DFT results

compound  system  method  result
the gas-phase reaction AlCl3 + HF → AlFCl2 + HCl  -  PBE0-D3(BJ)  imaginary frequency of the transition state (absolute value) 592 1/cm; transition-state F-H bond length (bond being broken) 1.256 Å; transition-state Al-Cl bond length (bond being broken) 2.313 Å; forming Cl-H bond length in the transition state 1.488 Å; forming Al-F bond length in the transition state 1.773 Å
gas-phase reaction MoOF3 + H2 → Mo(O)HF2 + HF  -  PBE0-D3(BJ)  imaginary frequency of the transition state (absolute value) 905 1/cm; breaking H-H bond length in the transition state 1.076 Å; transition-state Mo-F bond length (bond being broken) 2.103 Å; forming F-H bond length in the transition state 1.141 Å; forming Mo-H bond length in the transition state 1.851 Å
gas-phase reaction BiH2(OiPr) → BiH3 + Me2CO  -  PBE0-D3(BJ)  imaginary frequency of the transition state (absolute value) 891 1/cm; transition-state C-H bond length (bond being broken) 1.339 Å; transition-state Bi-O bond length (bond being broken) 2.396 Å; forming Bi-H bond length in the transition state 1.989 Å
the gas-phase reaction In(iPr)Cl2 → InHCl2 + propene  -  PBE0-D3(BJ)  imaginary frequency of the transition state (absolute value) 1033 1/cm; transition-state C-H bond length (bond being broken) 1.670 Å; transition-state In-C bond length (bond being broken) 2.286 Å; forming In-H bond length in the transition state 1.865 Å
gas-phase reaction Sc(tBu)3 → ScH(tBu)2 + Me2C=CH2  -  PBE0-D3(BJ)  imaginary frequency of the transition state (absolute value) 473 1/cm; transition-state C-H bond length (bond being broken) 1.819 Å; transition-state Sc-C bond length (bond being broken) 2.436 Å; forming Sc-H bond length in the transition state 1.883 Å
gas-phase reaction Al(CH2CHCH2)(N(CH3)2)2 → Al(CH2CHCH)(N(CH3)2) + HN(CH3)2  -  PBE0-D3(BJ)  imaginary frequency of the transition state (magnitude) 1357 1/cm; breaking C-H bond distance at the TS 1.466 Å; breaking Al-N bond distance at the TS 1.923 Å; N-H bond length in the transition state (forming bond) 1.307 Å
the gas-phase reaction MoOCl3 + H2 → Mo(O)HCl2 + HCl  -  PBE0-D3(BJ)  imaginary frequency of the transition state (absolute value) 352 1/cm; breaking H-H bond length in the transition state 1.455 Å; transition-state Mo-Cl bond length (bond being broken) 2.624 Å; forming Cl-H bond length in the transition state 1.351 Å; forming Mo-H bond length in the transition state 1.744 Å
gas-phase reaction AlCl2(NEtMe) → AlHCl2 + MeN=CHMe  -  PBE0-D3(BJ)  imaginary frequency of the transition state (absolute value) 647 1/cm; transition-state C-H bond length (bond being broken) 1.686 Å; transition-state Al-N bond length (bond being broken) 1.899 Å; forming Al-H bond length in the transition state 1.705 Å
gas-phase reaction B(NEtMe)3 + HF → BF(NEtMe)2 + HNEtMe  -  PBE0-D3(BJ)  imaginary frequency of the transition state (absolute value) 391 1/cm; transition-state F-H bond length (bond being broken) 1.427 Å; transition-state B-N bond length (bond being broken) 1.582 Å; forming N-H bond length in the transition state 1.095 Å; forming B-F bond length in the transition state 2.101 Å
the gas-phase reaction BH2F → BH + HF  -  PBE0-D3(BJ)  imaginary frequency of the transition state (absolute value) 373 1/cm; transition-state B-H bond length (bond being broken) 1.545 Å; transition-state B-F bond length (bond being broken) 2.029 Å; forming F-H bond length in the transition state 1.021 Å
gas-phase reaction GeH4 + H2S → GeH3(SH) + H2  -  PBE0-D3(BJ)  imaginary frequency of the transition state (absolute value) 1432 1/cm; transition-state S-H bond length (bond being broken) 1.710 Å; transition-state Ge-H bond length (bond being broken) 1.839 Å; rTS(H-H, forming) 0.966 Å; forming Ge-S bond length in the transition state 2.662 Å
gas-phase reaction GeMe3(NHEt) → GeHMe3 + HN=CHMe  -  PBE0-D3(BJ)  imaginary frequency of the transition state (absolute value) 748 1/cm; transition-state C-H bond length (bond being broken) 1.375 Å; transition-state Ge-N bond length (bond being broken) 2.313 Å; forming Ge-H bond length in the transition state 1.758 Å
gas-phase reaction TiCp(NMe2)3 + NH3 → TiCp(NH2)(NMe2)2 + HNMe2  -  PBE0-D3(BJ)  imaginary frequency of the transition state (absolute value) 1098 1/cm; transition-state N-H bond length (bond being broken) 1.244 Å; transition-state Ti-N bond length (bond being broken) 2.273 Å; forming N-H bond length in the transition state 1.297 Å; forming Ti-N bond length in the transition state 2.261 Å
gas-phase reaction Nb(OiPr)5 + H2O → Nb(OH)(OiPr)4 + iPrOH  -  PBE0-D3(BJ)  imaginary frequency of the transition state (absolute value) 840 1/cm; transition-state O-H bond length (bond being broken) 1.218 Å; transition-state Nb-O bond length (bond being broken) 2.193 Å; forming O-H bond length in the transition state 1.191 Å; forming Nb-O bond length in the transition state 2.230 Å
the gas-phase reaction SiCl3(NMe2) → SiHCl3 + MeN=CH2  -  PBE0-D3(BJ)  imaginary frequency of the transition state (absolute value) 833 1/cm; transition-state C-H bond length (bond being broken) 1.828 Å; transition-state Si-N bond length (bond being broken) 1.814 Å; forming Si-H bond length in the transition state 1.633 Å
the gas-phase reaction Si(iPr)Cl3 → SiHCl3 + propene  -  PBE0-D3(BJ)  imaginary frequency of the transition state (absolute value) 488 1/cm; transition-state C-H bond length (bond being broken) 1.842 Å; transition-state Si-C bond length (bond being broken) 2.123 Å; forming Si-H bond length in the transition state 1.543 Å
gas-phase reaction Sr(C5Me5)2 + H2O → Sr(C5Me5)(OH) + C5Me5H  -  PBE0-D3(BJ)  imaginary frequency of the transition state (absolute value) 972 1/cm; transition-state O-H bond length (bond being broken) 1.331 Å; transition-state Sr-C bond length (bond being broken) 2.966 Å; forming C-H bond length in the transition state 1.325 Å; forming Sr-O bond length in the transition state 2.320 Å
gas-phase reaction Ga(OtBu)3 + H2S → Ga(OtBu)2(SH) + tBuOH  -  PBE0-D3(BJ)  imaginary frequency of the transition state (absolute value) 522 1/cm; transition-state S-H bond length (bond being broken) 1.483 Å; transition-state Ga-O bond length (bond being broken) 1.872 Å; forming O-H bond length in the transition state 1.465 Å; forming Ga-S bond length in the transition state 2.492 Å
gas-phase reaction SiI4 + H2S → SiI3(SH) + HI  -  PBE0-D3(BJ)  imaginary frequency of the transition state (absolute value) 257 1/cm; transition-state S-H bond length (bond being broken) 1.448 Å; transition-state Si-I bond length (bond being broken) 3.028 Å; forming I-H bond length in the transition state 2.154 Å; forming Si-S bond length in the transition state 2.286 Å
gas-phase reaction ZnMe(iPr) → ZnHMe + propene  -  PBE0-D3(BJ)  imaginary frequency of the transition state (absolute value) 834 1/cm; transition-state C-H bond length (bond being broken) 1.644 Å; transition-state Zn-C bond length (bond being broken) 2.096 Å; forming Zn-H bond length in the transition state 1.672 Å
gas-phase reaction SiH2(NEt2)2 → SiH2(NHEt)(NEt2) + C2H4  -  PBE0-D3(BJ)  imaginary frequency of the transition state (absolute value) 738 1/cm; transition-state C-H bond length (bond being broken) 1.774 Å; transition-state N-C bond length (bond being broken) 1.576 Å; forming N-H bond length in the transition state 1.120 Å
gas-phase reaction ZrCp2(OtBu)2 → ZrCp2(OH)(OtBu) + Me2C=CH2  -  PBE0-D3(BJ)  imaginary frequency of the transition state (absolute value) 1568 1/cm; transition-state C-H bond length (bond being broken) 1.263 Å; transition-state O-C bond length (bond being broken) 2.122 Å; forming O-H bond length in the transition state 1.399 Å
gas-phase reaction SiEtF3 → SiHF3 + C2H4  -  PBE0-D3(BJ)  imaginary frequency of the transition state (absolute value) 570 1/cm; transition-state C-H bond length (bond being broken) 1.791 Å; transition-state Si-C bond length (bond being broken) 2.125 Å; forming Si-H bond length in the transition state 1.565 Å
gas-phase reaction Rh(MeCp)(chd) → Rh(cyclo[CH2CHCHCHCHCH]) + cyclo[C(CH3)CHCH2CHCH]  chd: 1,3-cyclohexadiene  PBE0-D3(BJ)  imaginary frequency of the transition state (magnitude) 1496 1/cm; breaking C-H bond distance at the TS 1.362 Å; breaking Rh-C bond distance at the TS 2.813 Å; C-H bond length in the transition state (forming bond) 1.408 Å